Relaxed structures from a DFT study of Ag on Cd's site next to In on Cd's site in CdTe (F-43m)

They can include metastable forms, forms that only their symmetry keeps from distorting, and reference structures, such as a clean host or a free molecule. Many lattices were held, and may come from another functional. Learned potentials proposed many of the starting structures, and made any amorphous part.

A supercell with the defect (1 Ag, 106 Cd, 1 In and 108 Te atoms), relaxed in r2SCAN:
216
Lattice="0 0 19.6721 0 19.6724 0 -19.6724 0 0" pbc="T T T"
Cd -6.534 0 0.005
Ag -0.008 0.022 0.007
Cd -9.83 3.274 0
Cd -0.011 6.546 0.011
Cd -13.115 6.564 0
Cd -6.557 6.559 0
Cd -16.399 9.836 0.006
Cd -9.834 9.835 0
Cd -3.277 9.838 0.001
Cd -13.106 13.104 0.011
Cd -6.557 13.111 0.001
Cd 0 13.132 -0.001
Cd -9.823 16.388 0.011
Cd -3.261 16.421 0.044
Cd -13.117 19.632 0.02
Cd -16.466 3.277 0.068
Te -18.065 1.604 1.624
Te -11.491 1.639 1.628
Te -4.903 1.638 1.642
Te -14.747 4.914 1.629
Te -8.197 4.915 1.64
Te -1.64 4.902 1.641
Te -18.034 8.192 1.64
Te -11.475 8.197 1.64
Te -4.916 8.196 1.64
Te -14.758 11.477 1.643
Te -8.198 11.473 1.64
Te -1.637 11.482 1.636
Te -4.923 14.749 1.637
Te -18.037 14.782 1.629
Te -11.475 14.755 1.643
Te -8.192 18.036 1.64
Te -1.601 18.059 1.598
Te -14.771 18.036 1.658
Cd -3.246 19.632 3.245
Cd -16.424 0.046 3.278
Cd -9.84 0.001 3.271
Cd -19.641 3.257 3.261
Cd -13.122 3.279 3.286
Cd -6.545 3.269 3.27
Cd -16.394 6.548 3.277
Cd -3.271 6.547 3.27
Cd -9.834 6.556 3.278
Cd -13.118 9.837 3.28
Cd -6.555 9.834 3.278
Cd -0.002 9.838 3.276
Cd -16.406 13.133 3.264
Cd -9.834 13.114 3.281
Cd -3.28 13.121 3.279
Cd -13.119 16.394 3.281
Cd -6.55 16.394 3.282
Cd -0.047 16.422 3.259
Te -14.747 1.64 4.93
Te -8.198 1.639 4.914
Te -1.642 1.638 4.903
Te -18.035 4.923 4.921
Te -11.475 4.918 4.918
Te -4.917 4.916 4.917
Te -14.756 8.195 4.917
Te -8.197 8.196 4.918
Te -1.64 8.196 4.916
Te -18.03 11.48 4.913
Te -11.476 11.475 4.919
Te -4.918 11.474 4.918
Te -1.637 14.75 4.923
Te -14.757 14.754 4.918
Te -8.197 14.754 4.919
Te -18.036 18.03 4.907
Te -11.474 18.033 4.917
Te -4.918 18.038 4.918
Cd -0.006 0 6.533
Cd -3.271 3.269 6.545
Cd -16.407 16.4 6.544
Cd -3.283 16.394 6.549
Cd -13.11 0 6.558
Cd -6.556 0 6.555
Cd -16.395 3.285 6.551
Cd -9.832 3.279 6.553
Cd -13.116 6.56 6.555
Cd -6.554 6.555 6.553
Cd -0.001 6.559 6.557
Cd -16.396 9.838 6.554
Cd -9.835 9.836 6.556
Cd -3.279 9.835 6.554
Cd -13.118 13.116 6.555
Cd -6.557 13.115 6.556
Cd -0.002 13.112 6.556
Cd -9.835 16.395 6.556
Te -18.038 1.639 8.187
Te -11.472 1.639 8.198
Te -4.913 1.639 8.199
Te -14.756 4.921 8.198
Te -8.196 4.918 8.196
Te -1.64 4.915 8.197
Te -18.031 8.195 8.201
Te -11.476 8.197 8.197
Te -4.918 8.196 8.197
Te -14.756 11.478 8.199
Te -8.197 11.475 8.198
Te -1.64 11.473 8.198
Te -18.031 14.754 8.196
Te -11.476 14.754 8.197
Te -4.919 14.754 8.197
Te -14.755 18.029 8.191
Te -8.199 18.034 8.2
Te -1.64 18.036 8.192
Cd -16.399 0 9.811
Cd -9.838 0 9.837
Cd -3.272 0.001 9.839
Cd -13.107 3.288 9.824
Cd -6.554 3.278 9.832
Cd 0 3.274 9.829
Cd -16.396 6.553 9.841
Cd -9.833 6.56 9.833
Cd -3.278 6.556 9.834
Cd -13.116 9.838 9.833
Cd -6.557 9.836 9.835
Cd -0.001 9.835 9.833
Cd -16.395 13.12 9.837
Cd -9.836 13.115 9.835
Cd -3.281 13.114 9.834
Cd -13.118 16.395 9.827
Cd -6.556 16.394 9.834
Cd -0.012 16.388 9.823
Te -14.757 1.639 11.46
Te -8.198 1.639 11.472
Te -1.628 1.64 11.49
Te -18.034 4.905 11.487
Te -11.475 4.919 11.475
Te -4.918 4.918 11.476
Te -14.756 8.197 11.475
Te -8.197 8.197 11.476
Te -1.64 8.197 11.475
Te -18.031 11.475 11.473
Te -11.476 11.476 11.476
Te -4.919 11.475 11.477
Te -14.751 14.762 11.484
Te -8.197 14.754 11.477
Te -1.642 14.755 11.476
Te -18.035 18.036 11.465
Te -11.482 18.029 11.482
Te -4.916 18.033 11.475
Cd -13.092 0.041 13.091
Cd -6.558 0 13.109
Cd -16.363 3.287 13.108
Cd -9.825 3.288 13.107
Cd -3.286 3.279 13.122
Cd -13.109 6.567 13.109
Cd -6.555 6.56 13.115
Cd -0.001 6.565 13.115
Cd -16.396 9.836 13.113
Cd -9.834 9.837 13.116
Cd -3.281 9.836 13.117
Cd -13.116 13.109 13.115
Cd -6.555 13.116 13.118
Cd -0.011 13.104 13.106
Cd -16.435 16.372 13.098
Cd -9.828 16.395 13.117
Cd -3.281 16.394 13.119
Cd -0.021 19.632 13.116
Te -4.93 1.64 14.747
Te -1.628 4.914 14.747
Te -18.026 1.631 14.778
Te -11.46 1.639 14.757
Te -14.757 4.931 14.757
Te -8.197 4.921 14.756
Te -18.034 8.201 14.755
Te -11.474 8.197 14.756
Te -4.916 8.195 14.756
Te -14.752 11.471 14.752
Te -8.199 11.478 14.756
Te -1.642 11.476 14.758
Te -18.035 14.736 14.752
Te -11.484 14.762 14.751
Te -4.917 14.753 14.757
Te -14.752 18.039 14.752
Te -8.191 18.029 14.754
Te -1.657 18.037 14.772
Cd -9.811 0 16.398
Cd -3.278 0.046 16.423
Cd -13.109 3.286 16.363
Cd -6.551 3.285 16.395
Cd -3.277 6.548 16.394
Cd -16.405 6.569 16.405
Cd -9.841 6.552 16.396
Cd -13.113 9.836 16.395
Cd -6.555 9.837 16.396
Cd -0.006 9.836 16.399
Cd -16.395 13.098 16.395
Cd -9.838 13.12 16.394
Cd -3.265 13.132 16.405
Cd -19.657 16.402 16.377
Cd -13.099 16.373 16.434
Cd -6.545 16.399 16.405
In -16.412 19.636 16.411
Cd -0.068 3.278 16.465
Te -14.778 1.63 18.026
Te -8.187 1.639 18.038
Te -18.032 4.918 18.032
Te -11.487 4.904 18.034
Te -4.921 4.922 18.036
Te -14.754 8.201 18.034
Te -8.2 8.195 18.031
Te -1.64 8.192 18.034
Te -18.037 11.475 18.037
Te -11.473 11.474 18.032
Te -4.913 11.479 18.03
Te -14.752 14.736 18.035
Te -8.196 14.754 18.031
Te -1.63 14.781 18.035
Te -11.464 18.035 18.035
Te -4.908 18.03 18.035
Te -18.048 18.067 18.049
Te -1.623 1.604 18.064
Cd -3.261 3.257 19.641
Cd -16.378 16.402 19.657

A supercell with the defect (107 Cd, 1 In and 108 Te atoms, charge +1), relaxed in r2SCAN:
216
Lattice="0 0 19.6721 0 19.6724 0 -19.6724 0 0" pbc="T T T"
Cd -13.09 0 0
Cd -6.583 0 0
In 0.001 0.002 0
Cd -9.837 3.284 0
Cd -3.301 3.301 0.043
Cd -13.117 6.555 0
Cd -6.555 6.555 0
Cd 0 6.583 0
Cd -16.388 9.837 -0.001
Cd -9.836 9.837 0
Cd -3.285 9.837 0
Cd -13.118 13.118 -0.001
Cd -6.555 13.118 0.001
Cd 0 13.09 0
Cd -16.372 16.372 0.042
Cd -9.837 16.388 0
Te -18.039 1.633 1.633
Te -11.47 1.641 1.642
Te -4.934 1.638 1.639
Te -14.763 4.908 1.642
Te -8.197 4.92 1.638
Te -1.638 4.935 1.639
Te -18.03 8.202 1.642
Te -11.478 8.194 1.638
Te -4.92 8.197 1.638
Te -14.752 11.475 1.638
Te -8.194 11.478 1.638
Te -1.641 11.47 1.642
Te -18.033 14.737 1.639
Te -11.475 14.752 1.638
Te -4.907 14.765 1.642
Te -14.738 18.033 1.639
Te -8.202 18.03 1.642
Te -1.63 18.041 1.633
Cd -9.837 0 3.284
Cd -3.301 0.042 3.301
Cd -13.108 3.279 3.278
Cd -6.571 3.289 3.289
Cd -0.043 3.301 3.301
Cd -16.394 6.565 3.278
Cd -9.838 6.561 3.28
Cd -3.29 6.571 3.289
Cd -13.112 9.835 3.28
Cd -6.561 9.838 3.28
Cd 0 9.836 3.284
Cd -16.383 13.102 3.289
Cd -9.835 13.112 3.28
Cd -3.279 13.109 3.278
Cd -19.629 16.372 3.3
Cd -13.102 16.383 3.289
Cd -6.564 16.394 3.278
Cd -16.372 19.631 3.301
Te -14.764 1.642 4.908
Te -8.197 1.637 4.92
Te -1.638 1.638 4.934
Te -18.03 4.908 4.909
Te -11.476 4.917 4.918
Te -4.919 4.919 4.919
Te -14.755 8.196 4.918
Te -8.197 8.197 4.918
Te -1.638 8.197 4.92
Te -18.034 11.475 4.92
Te -11.475 11.475 4.918
Te -4.917 11.477 4.917
Te -14.753 14.752 4.92
Te -8.196 14.755 4.917
Te -1.641 14.764 4.908
Te -18.033 18.034 4.935
Te -11.475 18.034 4.921
Te -4.908 18.03 4.908
Cd -13.118 0.001 6.554
Cd -6.555 -0.001 6.554
Cd 0 0 6.582
Cd -16.394 3.279 6.564
Cd -9.838 3.28 6.56
Cd -3.29 3.29 6.57
Cd -13.114 6.559 6.558
Cd -6.562 6.561 6.561
Cd 0.001 6.555 6.554
Cd -16.393 9.835 6.56
Cd -9.836 9.837 6.559
Cd -3.28 9.838 6.56
Cd -13.111 13.111 6.561
Cd -6.558 13.115 6.558
Cd -0.001 13.118 6.554
Cd -16.383 16.383 6.57
Cd -9.835 16.393 6.56
Cd -3.279 16.394 6.564
Te -18.03 1.641 8.202
Te -11.478 1.637 8.194
Te -4.92 1.638 8.197
Te -14.755 4.917 8.196
Te -8.197 4.918 8.197
Te -1.638 4.92 8.197
Te -18.034 8.194 8.194
Te -11.476 8.197 8.197
Te -4.918 8.197 8.197
Te -14.754 11.475 8.198
Te -8.196 11.476 8.196
Te -1.638 11.478 8.194
Te -18.034 14.752 8.197
Te -11.475 14.754 8.197
Te -4.917 14.755 8.196
Te -14.752 18.034 8.197
Te -8.194 18.034 8.194
Te -1.641 18.031 8.202
Cd -16.388 0 9.836
Cd -9.836 0 9.836
Cd -3.285 0 9.835
Cd -13.112 3.28 9.835
Cd -6.561 3.28 9.837
Cd -0.001 3.285 9.836
Cd -16.393 6.561 9.834
Cd -9.837 6.559 9.835
Cd -3.28 6.561 9.837
Cd -13.114 9.836 9.836
Cd -6.559 9.836 9.836
Cd 0 9.837 9.836
Cd -16.393 13.112 9.837
Cd -9.836 13.114 9.836
Cd -3.28 13.112 9.835
Cd -13.112 16.393 9.837
Cd -6.561 16.393 9.834
Cd 0 16.388 9.836
Te -14.752 1.638 11.475
Te -8.194 1.637 11.478
Te -1.642 1.641 11.47
Te -18.034 4.92 11.475
Te -11.475 4.918 11.475
Te -4.918 4.917 11.476
Te -14.754 8.197 11.475
Te -8.197 8.196 11.476
Te -1.638 8.194 11.478
Te -18.035 11.478 11.478
Te -11.476 11.476 11.476
Te -4.918 11.475 11.475
Te -14.755 14.755 11.476
Te -8.197 14.754 11.475
Te -1.638 14.752 11.475
Te -18.031 18.03 11.47
Te -11.478 18.034 11.478
Te -4.92 18.034 11.475
Cd -13.118 -0.001 13.117
Cd -6.555 0.001 13.117
Cd 0 0 13.089
Cd -16.383 3.289 13.101
Cd -9.835 3.28 13.111
Cd -3.28 3.279 13.107
Cd -13.111 6.561 13.111
Cd -6.559 6.559 13.113
Cd -0.001 6.555 13.117
Cd -16.393 9.838 13.111
Cd -9.836 9.837 13.113
Cd -3.28 9.835 13.111
Cd -13.114 13.114 13.114
Cd -6.561 13.112 13.111
Cd 0.001 13.118 13.117
Cd -16.394 16.394 13.108
Cd -9.837 16.393 13.111
Cd -3.29 16.383 13.101
Te -18.034 1.638 14.738
Te -1.638 18.034 14.738
Te -11.475 1.638 14.752
Te -4.908 1.642 14.764
Te -14.753 4.919 14.753
Te -8.196 4.917 14.755
Te -1.642 4.908 14.764
Te -18.034 8.197 14.752
Te -11.475 8.197 14.754
Te -4.918 8.196 14.755
Te -14.755 11.476 14.755
Te -8.197 11.475 14.754
Te -1.638 11.475 14.752
Te -18.031 14.764 14.764
Te -11.476 14.755 14.755
Te -4.919 14.753 14.753
Te -14.764 18.03 14.764
Te -8.197 18.034 14.752
Cd -16.372 0.042 16.371
Cd -9.837 0 16.388
Cd -19.63 3.301 16.371
Cd -13.102 3.29 16.382
Cd -6.565 3.279 16.394
Cd -16.383 6.571 16.382
Cd -9.835 6.561 16.392
Cd -3.28 6.565 16.393
Cd -13.112 9.838 16.392
Cd -6.561 9.836 16.392
Cd 0 9.836 16.387
Cd -16.394 13.108 16.393
Cd -9.837 13.112 16.392
Cd -3.29 13.102 16.382
Cd -13.108 16.394 16.393
Cd -6.571 16.384 16.383
Cd -0.043 16.372 16.371
Cd -3.301 19.631 16.371
Te -14.737 1.638 18.034
Te -8.202 1.641 18.031
Te -1.632 1.633 18.04
Te -18.034 4.934 18.034
Te -11.475 4.92 18.034
Te -4.908 4.908 18.031
Te -14.752 8.197 18.034
Te -8.194 8.194 18.035
Te -1.642 8.202 18.031
Te -18.031 11.47 18.031
Te -11.478 11.478 18.034
Te -4.92 11.476 18.034
Te -1.638 14.738 18.034
Te -14.764 14.764 18.03
Te -8.197 14.752 18.034
Te -18.04 18.041 18.041
Te -11.47 18.03 18.031
Te -4.934 18.034 18.034
Cd -16.371 3.301 19.629
Cd -3.3 16.373 19.63
